DFT results

Formula & System & Functional & Remark & Activation barrier from the separately adsorbed reactants [eV] \\
\hline
reaction Ru(C2H5)Cp(CO)2* + O* → Ru(C2H5)Cp(CO)* + CO2* on Ru(0001) precovered with 5.0 O per nm² & in-plane cell area 1.59 nm² & optB88-vdW//rev-vdW-DF2 & the same calculation in rev-vdW-DF2 missed its lab check on clean surfaces' barriers; the barrier may be too low, as DFT didn't follow the whole path; DFT didn't follow the whole path & 1.45 \\
the reaction BCl* + H* → HCl* + B* on Mo(110) & - & r2SCAN+rVV10//rev-vdW-DF2 & the same calculation in rev-vdW-DF2 missed its lab check; probably too high; only an estimate, as no saddle converged & 2.09 \\